Relaxed structures from a DFT study of interstitial O near the interface of Al2O3 on cation-terminated In0.5Ga0.5As(001)

They can include metastable forms and reference structures, such as a clean host or a free molecule. Learned potentials proposed many of the starting structures, and made any amorphous part.

A periodic cell (Al116As96Ga56H4In56O197, charge -1, net moment 1 μB), relaxed in HSE06:
525
Lattice="11.849 11.7451 0 -11.849 11.7451 0 0.4268 0.5867 31.418" pbc="T T T"
In -5.476 5.692 0.007
In -11.397 11.732 0.035
In 0.462 11.798 0.025
O -4.265 10.419 0.146
O 7.815 10.54 0.101
Ga -2.727 14.828 0.107
Ga -2.888 3.169 0.196
In -0.202 6.263 0.282
Ga 2.641 15.025 0.252
In -0.37 18.34 0.278
Ga -2.904 9.092 0.443
In -5.736 11.827 0.394
In 6.112 11.761 0.443
Ga -8.931 9.055 0.763
Ga 2.936 9.108 0.807
Ga 8.978 9.271 0.798
As 4.335 16.464 1.536
As -1.564 16.438 1.649
As 4.779 4.925 1.728
As -4.302 7.408 1.68
As -1.398 10.66 1.673
As -4.173 13.496 1.65
As 7.575 13.504 1.703
As 1.619 1.623 1.775
As -1.644 4.653 1.753
As 1.625 7.391 1.829
As 1.672 13.35 1.805
As -4.263 19.188 1.777
As -7.44 10.596 1.922
As 10.522 10.75 1.905
As 1.524 19.21 1.888
As 4.415 10.585 2
In -0.006 3.144 3.136
Ga -2.786 12.007 3.145
In 0.062 14.917 3.102
In 5.874 14.996 3.088
Ga -3.004 6.062 3.248
In -5.817 8.957 3.159
In 0.019 9.069 3.15
Ga 8.996 12.077 3.246
In -5.756 14.949 3.175
Ga 3.087 17.816 3.21
Ga 3.111 6.087 3.269
In 5.998 8.939 3.268
Ga -8.8 12.061 3.319
Ga -2.901 17.784 3.267
In 0.07 20.854 3.334
Ga 2.983 12.045 3.393
As 1.688 4.566 4.621
As -1.548 7.56 4.638
As -4.203 10.493 4.585
As 7.624 10.494 4.646
As 1.682 16.339 4.64
As -4.358 4.601 4.699
As -7.476 7.612 4.686
As 1.636 10.459 4.723
As -7.372 13.519 4.691
As -1.524 13.514 4.672
As 4.435 13.507 4.723
As -1.532 19.305 4.712
As -1.556 1.786 4.755
As 4.389 7.571 4.777
As -10.15 10.558 4.769
As -4.23 16.356 4.769
In -5.887 6.135 6.148
In 0.093 6.104 6.07
Ga -2.882 9.052 6.113
In -5.79 11.952 6.088
In 0.056 12.004 6.122
In 6.024 11.969 6.125
In 0.117 17.84 6.123
In 0.056 0.278 6.171
Ga -2.944 3.214 6.193
Ga 3.059 3.184 6.159
In 6.02 6.102 6.197
Ga 8.961 9.047 6.162
Ga -8.795 9.074 6.195
Ga 3.005 9.06 6.214
Ga -2.853 14.905 6.212
Ga 3.029 14.933 6.173
As 1.68 1.731 7.633
As 4.402 4.649 7.645
As -1.517 4.679 7.603
As -4.262 7.603 7.604
As 1.644 7.558 7.628
As -7.407 10.549 7.625
As -1.532 10.528 7.601
As 4.409 10.538 7.63
As 10.319 10.529 7.629
As -4.249 13.427 7.634
As 7.579 13.443 7.648
As 1.66 13.452 7.624
As -1.485 16.403 7.64
As 4.385 16.412 7.637
As 1.671 19.334 7.628
As 7.596 7.601 7.653
In 0.066 3.202 9.085
Ga -2.879 6.148 9.068
Ga 3.032 6.119 9.095
In -5.843 9.063 9.097
In 0.047 9.056 9.071
In 5.983 9.066 9.109
Ga -8.795 12.005 9.088
Ga -2.877 11.975 9.103
Ga 3.034 12.002 9.093
Ga 8.962 11.99 9.109
In -5.836 14.921 9.09
In 0.086 14.921 9.112
In 5.989 14.943 9.091
Ga -2.861 17.873 9.092
Ga 3.036 17.874 9.099
In 0.062 20.8 9.085
As -4.244 4.683 10.543
As -10.193 10.538 10.542
As 1.641 10.529 10.54
As 1.647 4.686 10.563
As -1.518 7.586 10.574
As 4.404 7.568 10.572
As -4.245 10.515 10.579
As 7.592 10.521 10.576
As -1.511 13.449 10.581
As -7.44 13.479 10.57
As 4.395 13.481 10.565
As 10.338 13.465 10.571
As -4.238 16.413 10.554
As 1.656 16.432 10.569
As -1.508 19.327 10.583
As 4.418 19.321 10.569
Ga 3.024 3.224 11.998
Ga -2.893 9.032 12.04
Ga 2.991 9.037 11.977
Ga 8.948 9.032 12.033
In -5.804 12.037 12.023
In 6.032 12.044 12.02
Ga -2.864 14.96 12.02
Ga 3.025 14.967 12.006
Ga 8.978 14.974 12.01
Ga 3.004 20.785 11.977
In 0.082 6.145 12.076
In 6.038 6.134 12.056
In 0.08 11.986 12.067
In 11.93 11.995 12.054
In 0.087 17.883 12.086
In 6.041 17.886 12.062
As -7.455 10.511 13.368
As 4.382 10.512 13.363
As 1.644 1.809 13.479
As -1.5 4.653 13.543
As 4.41 4.66 13.484
As -1.539 10.487 13.507
As 10.304 10.494 13.488
As -4.228 13.541 13.497
As 1.643 13.551 13.486
As 7.611 13.553 13.486
As -1.495 16.388 13.548
As 4.411 16.406 13.485
As -4.207 7.577 13.582
As 1.653 7.638 13.557
As -4.216 19.319 13.575
As 1.659 19.387 13.554
Ga -8.783 12.02 14.763
Ga 3.064 12.018 14.773
Ga 3.052 6.123 14.944
In -5.86 9.143 14.894
In 5.969 9.134 14.884
Ga -2.857 12.038 14.912
Ga 8.973 12.037 14.892
Ga 3.051 17.866 14.944
In -5.881 14.945 14.993
In 5.966 14.951 14.997
In -0.052 20.751 15.048
In 0.076 3.224 15.08
Ga -2.838 6.068 15.08
In -0.043 9.003 15.065
In 0.084 14.968 15.094
Ga -2.841 17.809 15.07
As -10.274 10.719 16.213
As 1.585 10.714 16.235
As -4.39 10.758 16.326
As 7.426 10.768 16.301
As -7.332 13.225 16.331
As 4.506 13.24 16.338
As 4.488 7.577 16.393
As 4.501 19.32 16.38
As 1.763 4.694 16.485
As -1.469 13.348 16.501
As 10.353 13.358 16.478
As -4.221 16.29 16.529
As 7.618 16.305 16.534
As 1.753 16.459 16.496
As -1.461 7.446 16.688
As -1.477 19.2 16.667
Ga 2.881 9.064 17.436
Ga 2.884 20.805 17.389
Ga -3.083 9.116 17.535
Ga 8.733 9.117 17.493
Ga -8.765 14.654 17.642
Ga 3.078 14.678 17.648
In 6.404 6.449 17.805
In -5.442 6.47 17.821
In 0.396 0.528 18.007
In 0.428 12.263 18.044
Ga -2.975 14.579 18.007
Ga 8.85 14.583 17.997
O 1.513 19.754 18.133
O 1.517 8.002 18.181
In 0.497 6.188 18.288
In -5.742 12.148 18.281
In 6.075 12.148 18.282
In 0.463 17.951 18.298
O -4.466 8.175 18.422
O 7.37 8.162 18.4
O 1.625 2.138 18.59
O 1.64 13.886 18.608
O -3.981 13.244 18.932
O 7.826 13.26 18.918
H -2.222 3.727 19.009
O -7.496 15.088 18.952
O 4.34 15.109 18.966
H -2.213 15.478 19.023
O -9.023 10.024 19.061
O 2.81 10.024 19.108
O 8.741 10.172 19.107
O -3.071 10.158 19.162
O 3.423 6.037 19.526
O 3.42 17.813 19.542
Al 1.355 8.964 19.629
O -7.489 12.462 19.568
O 4.347 12.464 19.602
Al 1.356 20.742 19.562
O -6.107 10.268 19.673
O 5.736 10.266 19.669
O 0.765 4.66 19.767
Al 4.611 4.839 19.808
Al -4.614 9.319 19.785
Al 7.225 9.303 19.765
O 0.753 16.393 19.755
Al 4.602 16.611 19.814
O -5.741 17.564 19.798
O 6.096 17.602 19.814
O -0.339 21.102 19.822
O -0.338 9.358 19.882
O 11.619 11.79 19.912
O -0.162 11.782 19.961
Al 1.175 2.98 20.075
Al 10.186 10.649 20.113
Al -7.799 10.804 20.113
Al 4.051 10.804 20.147
Al 1.192 14.734 20.089
Al -1.63 10.67 20.165
O -0.073 18.708 20.435
O -0.004 7.007 20.506
Al -7.434 13.997 20.571
Al 4.385 14.012 20.591
Al 8.011 13.244 20.739
O -0.388 2.538 20.766
Al -3.785 13.226 20.755
O -0.34 14.267 20.825
O -5.53 13.955 20.903
O 6.281 13.972 20.902
O 2.261 20.078 20.922
Al 3.153 6.816 21.014
O 2.329 8.325 20.961
Al 3.136 18.597 21.027
O 2.631 2.945 21.091
O -2.22 12.262 21.129
O 9.562 12.252 21.092
O 2.637 14.725 21.111
O -4.616 8.244 21.225
O 7.21 8.212 21.202
Al 0.486 17.285 21.236
Al 0.511 5.546 21.254
Al -0.843 20.088 21.308
Al -5.617 6.747 21.383
Al 6.247 6.698 21.367
Al -0.81 8.376 21.382
O -7.059 15.765 21.389
O 4.794 15.803 21.399
O -2.26 21.277 21.382
O -2.226 9.61 21.494
O -3.241 14.851 21.504
O 8.572 14.873 21.471
Al 11.397 12.627 21.594
O -8.677 10.646 21.737
Al -0.38 12.617 21.651
O 3.237 10.636 21.802
Al -1.547 3.326 21.891
O -4.447 11.919 21.897
O 7.349 11.945 21.91
Al -1.512 15.042 21.945
Al -5.088 15.431 21.927
Al 6.718 15.46 21.909
O 2.176 5.669 21.998
O 4.606 6.903 22.003
O 2.142 17.436 21.98
O 4.595 18.747 22.014
O -7.497 12.916 22.13
O -0.862 4.939 22.205
O 4.325 12.956 22.173
O -0.859 16.668 22.221
O -10.618 12.705 22.304
Al 3.111 4.083 22.448
O 1.295 12.692 22.399
O -4.876 17.182 22.378
O 6.979 17.208 22.36
Al 2.129 21.031 22.419
O -1.937 7.421 22.482
O 0.407 9.066 22.541
Al 2.228 9.255 22.473
Al 3.114 15.892 22.463
O -1.932 19.138 22.462
Al -3.332 20.3 22.499
O 0.321 20.804 22.491
Al -3.337 8.586 22.551
Al -5.815 12.824 22.577
Al 6.004 12.86 22.605
Al -8.991 12.142 22.731
Al -2.813 11.462 22.813
Al 8.975 11.511 22.792
Al 2.907 12.113 22.843
O -0.925 11.448 23.036
O 10.85 11.46 22.987
O -0.857 2.332 23.182
O -0.79 14.077 23.249
O -5.285 14.422 23.36
O 6.544 14.462 23.353
Al -1.514 6.052 23.477
Al -1.54 17.777 23.488
O 1.603 3.779 23.578
O 2.969 8.106 23.628
O 1.662 15.528 23.63
O 2.841 19.878 23.584
Al 1.033 2.087 23.722
O 4.213 4.715 23.731
O -3.3 9.97 23.743
O 8.576 9.973 23.656
O 4.209 16.613 23.699
Al 3.883 6.545 23.821
Al 0.041 10.251 23.822
Al 1.095 13.839 23.797
Al -0.079 21.977 23.777
O -4.249 7.699 23.86
O -2.948 12.9 23.94
O 8.827 12.921 23.941
Al 3.84 18.41 23.858
O -4.187 19.441 23.857
Al -4.448 5.985 24.026
O 1.752 22.142 23.974
O 1.884 10.354 24.056
Al -4.548 17.743 24.074
O -2.825 5.177 24.233
O -9.066 13.115 24.228
O -2.863 16.923 24.25
O -5.611 12.167 24.308
O -0.04 6.402 24.399
O 6.181 12.22 24.367
O 2.84 13.076 24.363
O -0.064 18.098 24.43
Al -4.46 13.485 24.584
Al 7.332 13.543 24.602
Al 1.217 5.14 24.699
O 5.366 6.801 24.739
Al 1.233 16.879 24.756
Al -1.491 13.429 24.911
Al 10.302 13.43 24.858
O 5.208 18.633 24.933
Al 2.347 20.812 25.012
Al 2.496 8.993 25.082
Al 8.261 8.952 25.114
O 0.214 1.476 25.151
O 2.683 5.94 25.22
Al -3.701 8.927 25.18
O -0.746 9.568 25.228
O 0.29 13.234 25.238
O 6.843 16.602 25.248
O -0.826 21.301 25.214
Al -6.74 16.328 25.274
O -4.995 16.5 25.256
Al 5.061 16.583 25.283
O 2.679 17.706 25.292
O 6.422 9.552 25.44
O -2.341 7.571 25.568
O -5.488 9.54 25.583
O -2.325 19.278 25.576
Al -3.29 4.162 25.725
Al -0.38 7.808 25.685
Al -3.268 15.865 25.716
Al -0.422 19.511 25.684
O -1.609 3.354 25.75
Al -5.857 11.247 25.784
Al 6.077 11.238 25.843
Al -8.201 13.257 25.767
O -1.563 15.117 25.791
Al 5.492 8.136 25.922
Al 3.729 13.308 25.885
O -7.157 14.72 26.009
O 4.633 14.898 25.971
O -8.191 8.991 26.093
O -3.962 14.223 26.055
O 7.833 14.29 26.064
O 1.248 20.058 26.125
Al -6.54 8.211 26.173
O 1.335 8.325 26.18
O 3.822 8.763 26.198
O 1.033 4.361 26.282
O -2.048 12.222 26.271
O 9.774 12.264 26.264
O 1.087 16.088 26.339
O -7.351 11.877 26.378
O 4.592 11.879 26.527
O 8.687 9.684 26.717
Al -1.453 10.499 26.713
Al 0.697 1.09 26.76
O -3.114 9.673 26.767
Al 10.378 10.519 26.751
O 4.576 5.3 26.902
Al 0.782 12.846 26.852
O -9.552 13.467 26.876
Al -0.426 3.675 27.037
Al 2.677 5.106 26.959
O -0.627 6.597 26.996
O 0.325 11.211 27.03
Al 2.686 16.911 27.044
O 4.601 17.187 27.003
O 0.271 22.964 26.982
Al -2.383 6.657 27.076
O 6.658 7.399 27.093
O -4.983 7.49 27.128
O -4.959 12.039 27.143
O 2.432 13.308 27.127
Al -0.382 15.443 27.106
O -0.626 18.311 27.059
Al -2.392 18.358 27.082
O 6.942 12.068 27.183
O -3.048 5.053 27.272
Al 8.468 13.01 27.332
O -3.098 16.758 27.282
Al -3.381 12.927 27.359
Al 2.618 19.984 27.493
Al 2.692 8.104 27.567
Al 4.904 15.493 27.75
Al -7.064 15.257 27.8
O -0.265 2.107 27.894
O 2.025 6.452 27.918
O -0.28 13.839 27.878
O 2.065 18.3 27.998
O 4.53 19.643 27.964
Al 5.647 6.24 28.104
Al -3.891 8.688 28.071
Al 7.761 8.793 28.054
Al 5.767 18.153 28.146
O 3.059 3.816 28.173
O -0.811 9.37 28.17
O 3.147 15.616 28.236
Al 0.371 6.202 28.345
Al -6.374 12.094 28.343
Al 5.432 12.212 28.332
O -0.878 21.366 28.297
O 4.255 7.534 28.363
Al 0.385 18 28.45
O 6.211 9.621 28.504
O 4.948 13.916 28.466
O -2.982 14.329 28.519
O 8.873 14.413 28.505
O -5.589 16.173 28.471
O 6.364 16.388 28.457
O -2.843 19.216 28.484
O -0.203 4.554 28.599
O -2.718 7.456 28.587
O 2.094 9.562 28.624
Al 0.489 10.438 28.573
O -7.296 13.624 28.588
Al -9.138 13.677 28.618
Al 0.58 22.451 28.635
Al -3.811 15.862 28.705
Al 8.079 15.969 28.743
O -0.026 16.281 28.691
O 1.938 21.171 28.657
O -7.259 10.637 28.799
O -2.663 11.947 28.788
O 9.147 12.06 28.784
Al 3.112 13.77 28.763
O -9.698 11.952 28.949
O -4.986 9.648 29.001
O 3.764 11.951 29.129
Al -1.354 13.124 29.178
Al 10.41 13.238 29.218
Al -6.589 8.929 29.331
Al 5.278 8.489 29.421
Al -1.693 20.288 29.449
O 8.553 9.486 29.535
Al -1.448 8.391 29.572
Al -8.815 10.505 29.587
O 6.204 6.982 29.745
O -0.095 7.155 29.661
Al 3.134 10.489 29.729
Al 8.029 11.109 29.743
O -0.071 11.77 29.658
O -0.305 18.958 29.686
O -5.807 7.157 29.754
Al -3.872 10.955 29.753
O 11.545 11.909 29.814
O 6.498 12.034 29.814
O -5.236 12.234 29.759
O -2.723 9.57 29.941
O 1.742 13.879 29.911
Al 0.324 3.662 30.017
Al 0.633 15.259 30.014
O 1.731 2.546 30.063
O -3.49 16.428 30.408
O -3.582 4.746 30.468
O 4.255 9.353 30.547
O -0.971 14.398 30.539
O -1.14 2.776 30.563
O -7.802 9.08 30.597
H 4.128 14.977 30.703
H 4.062 4.213 31.016
O 1.129 4.83 31.068
O 1.469 16.357 31.093
O -9.602 10.78 31.216
O 2.203 10.757 31.195
O -1.352 20.517 31.219
Ga 2.631 3.735 31.35
O -1.074 8.495 31.384
In -4.681 17.977 31.38
